Simulation summary

formula, symmetry, functional, bulk modulus B [GPa]
NiSnP, Pbca, r2SCAN meta-GGA, 114